First-principles data

crystal, symmetry, theory, result
NaCl-type MgSe, -, r²SCAN+rVV10, position of the strongest infrared absorption line 189 cm^-1; integrated molar absorption coefficient of the strongest IR line 913 km/mol per formula unit; total IR intensity per unit volume 22.49 km/mol per Å³; strongest IR peak intensity normalized to the sum of all IR intensities 100 %; highest Γ-point phonon frequency without LO–TO splitting 189 cm^-1
KTl2Ag3S3 (potassium thallium silver sulfide), "R-3c, rhombohedral", r²SCAN+rVV10, position of the strongest infrared absorption line 221 cm^-1; integrated molar absorption coefficient of the strongest IR line 1593 km/mol per formula unit; total IR intensity per unit volume 11.65 km/mol per Å³; strongest IR peak intensity normalized to the sum of all IR intensities 64 %; highest Γ-point phonon frequency without LO–TO splitting 295 cm^-1
KNiAlF6 (potassium nickel aluminum fluoride), "P312, trigonal", PBE+U, position of the strongest infrared absorption line 540 cm^-1; integrated molar absorption coefficient of the strongest IR line 666 km/mol per formula unit; total IR intensity per unit volume 15.19 km/mol per Å³; highest Γ-point phonon frequency without LO–TO splitting 549 cm^-1